Calculated properties

trigonal Zr₃Ti₃GeSi₂ (P31m, trigonal), substitutional tantalum impurity at the titanium site (Ta_Ti), 1/9 substitution
functional: PBEsol
N(E) within ~0.4 eV of EF: 0.686 states/eV per atom

WC-type hafnium monosulfide(112̄0) slab, 11.7 Å thick layer
functional: r2SCAN
N(E) within ~0.2 eV of EF: 0.564 states/eV per atom

orthorhombic TiNbWO₈ (Amm2, orthorhombic)
functional: r2SCAN
a-axis length: 3.830 Å
b-axis lattice constant: 6.612 Å
c-axis lattice parameter: 10.15 Å

AlB2-type tantalum diboride (P6/mmm, hexagonal), substitutional calcium impurity at the tantalum site (Ca_Ta), 1/24 substitution
functional: SOGGA
remark: doubtful: it includes the strain energy of another functional's geometry
substitution energy: 0.64 eV

orthorhombic YAgSe₂(001) slab (P2₁2₁2₁, orthorhombic), 13.6 Å thick layer
functional: r2SCAN
surface formation energy: 0.53 J m-2

La5CoSn (P4/mmm), neutral Sn-on-Co antisite, 28-atom cell
functional: r2SCAN
average outward breathing displacement of the defect's nearest neighbours: 0.249 Å
maximum atomic displacement in the host lattice: 0.459 Å

Ga10Al6PSe13S2 (P3m1), middle pair
functional: HSE06+D3(BJ)
remark: doubtful: it includes the strain energy of another functional's geometry
pair association energy (negative favors association): -0.252 eV

monoclinic FeCoPt₃Ni₄ (Cm, monoclinic)
functional: r2SCAN
bulk modulus B: 222 GPa

monoclinic PtAu₂Cu₃ (C2/m, monoclinic)
functional: r2SCAN
N(E) within ~0.4 eV of EF: 0.286 states/eV per atom

NaAgIn2Te4 (I-4), neutral Na-on-Ag antisite, 32-atom cell, from the pure elements
functional: r²SCAN+D4
remark: doubtful: it includes the strain energy of another functional's geometry
formation energy: -1.57 eV

rhombohedral Nb₂Fe₃Co (R3̄m, rhombohedral), substitutional palladium impurity at the cobalt site (Pd_Co), 1/4 substitution
functional: r2SCAN
a-axis length: 4.892 Å
c-axis lattice parameter: 12.01 Å
average distance from the impurity site to the 6 nearest atoms: 2.522 Å
change in average atomic volume: 1.472 %

orthorhombic hafnium pentatelluride (HfTe₅) (Cmcm, orthorhombic), substitutional molybdenum impurity at the hafnium site (Mo_Hf), 1/6 substitution
functional: HSE06
calculated highest occupied to lowest unoccupied eigenvalue gap: 0.000 eV

monoclinic SrAg₇Zn₅ (C2, monoclinic), neutral interstitial silver (Agᵢ), 26-site supercell, all Δμ = 0 relative to the elemental phases
functional: r2SCAN
remark: doubtful: the cell, or its vacuum, may be too small for this result
formation energy: 1.69 eV

SrPtAu11 (P-1)
functional: r2SCAN
a-axis length: 5.679 Å
b-axis lattice constant: 7.120 Å
c-axis lattice parameter: 7.229 Å

tetragonal ZrInTe(100) slab (I4/mmm, tetragonal), 6.0 Å thick layer
functional: r²SCAN+SOC
remark: doubtful
N(E) within ~0.2 eV of EF: 0.744 states/eV per atom

tetragonal Ta₄CoP (I422, tetragonal), substitutional carbon impurity at the phosphorus site (C_P), 1/4 substitution
functional: r2SCAN
substitution energy: 2.94 eV

Ti2In5 (P4/mbm)
functional: BLYP
N(E) within ~0.4 eV of EF: 0.768 states/eV per atom

orthorhombic Ta₅Au (Cmmm, orthorhombic)
functional: SevenNet-l3i5 (machine-learned potential)
Debye temperature (elastic): 156.6 K

monoclinic Sc₃AlO₆ (C2/m, monoclinic), substitutional yttrium impurity at the scandium site (Y_Sc) (5-fold site), 1/12 substitution
functional: HSE06
substitution energy: -0.38 eV

tetragonal zinc silicate (Zn₂SiO₄) (I4̄2d, tetragonal), substitutional tellurium impurity at the silicon site (Te_Si), 1/4 substitution
functional: HSE06
calculated widest band gap in the vicinity of the Fermi level: 3.707 eV
calculated highest occupied to lowest unoccupied eigenvalue gap: 3.707 eV
lab value: undoped Zn2SiO4 (willemite, R-3): band gap 5.4 eV

orthorhombic Sc₂InF₇ (Cmmm, orthorhombic)
functional: B3LYP
median energy of optical excitations: 10.35 eV

tetragonal ordered W₀.₅Mo₀.₅(100) slab (P4/nmm, tetragonal), 11.1 Å thick layer
functional: HSE06
E_vac − EF: 4.71 eV

Rh3Ni (Pmmm), (110) surface, 6.5 Å film
functional: HSE06
N(E) within ~0.2 eV of EF: 0.528 states/eV per atom
spin polarisation in the vicinity of the Fermi level: -33.10 %
maximum site-projected spin moment: 1.465 μB

tetragonal MnGaGe (I4/mmm, tetragonal)
functional: HSE12s
N(E) within ~0.2 eV of EF: 0.239 states/eV per atom
spin polarisation in the vicinity of the Fermi level: -22.25 %
maximum site-projected spin moment: 4.023 μB
lab value: MnGaGe (Cu2Sb type, P4/nmm): ordered moment 1.66 μB (for Mn, M(I) site)

MgZn5S4Se2 (P3m1), neutral Zn vacancy (site 5 of 5), 36-atom cell
functional: r2SCAN
average outward breathing displacement of the defect's nearest neighbours: 0.028 Å
maximum atomic displacement in the host lattice: 0.087 Å

rhombohedral Zr₄C₃P (R3̄m, rhombohedral), neutral zirconium monovacancy (V_Zr) (3-fold site), calculated in a cell of 32 atoms
functional: HSE06
N(E) within ~0.4 eV of EF: 0.193 states/eV per atom

cubic yttrium hexaboride (YB₆) (Pm3̄m, cubic), substitutional fluorine impurity at the boron site (F_B), 1/24 substitution
functional: PBEsol
a-axis length: 4.119 Å
average distance from the impurity site to the 5 nearest atoms: 2.193 Å
change in average atomic volume: 2.605 %

tetragonal mercury sulfide (HgS) (P4₂/mnm, tetragonal), substitutional gold impurity at the mercury site (Au_Hg), 1/16 substitution
functional: optB86b-vdW
calculated highest occupied to lowest unoccupied eigenvalue gap: 0.000 eV

orthorhombic Zr₃Ni₄Bi₂Sb₂ (Fmm2, orthorhombic), substitutional tantalum impurity at the zirconium site (Ta_Zr) (site 2 of 2), 1/9 substitution
functional: HSE06
calculated widest band gap in the vicinity of the Fermi level: 0.623 eV
calculated highest occupied to lowest unoccupied eigenvalue gap: 0.000 eV

rhombohedral InAl₂BP₄ (R3m, rhombohedral), neutral oxygen at an interstitial site (Oᵢ), 32-site supercell, all Δμ = 0 relative to the elemental phases
functional: r2SCAN
formation energy: -3.69 eV

tetragonal WCo₈ (I4/mmm, tetragonal)
functional: r2SCAN
N(E) within ~0.4 eV of EF: 1.014 states/eV per atom
spin polarisation in the vicinity of the Fermi level: -38.73 %
maximum site-projected spin moment: 1.752 μB

D1a MoNi₄
functional: HSE06
remark: doubtful: it includes the strain energy of another functional's geometry
formation energy per atom: 0.10 eV per atom